Computed values

InGaZnO$_4$ quenched into the amorphous state at 270 K ps⁻¹, H atom (neighbours Ga at 1.60 Å (which has 3 O); nearest O at 2.54 and 2.55 Å) at an O vacancy holding one H (charge +1; as H on metal; the missing O was bonded to 2 In and 2 Ga; nearest metals Ga at 1.9 Å, In at 2.2 Å, Ga at 2.6 Å, In at 2.8 Å and In at 3.5 Å) by HSE06 on r2SCAN geometries (remark: such values missed their lab check, which had only other elements; a learned potential made the glass) => ²H quadrupole coupling constant C_Q 0.066 MHz, asymmetry parameter η of the electric field gradient tensor 0.13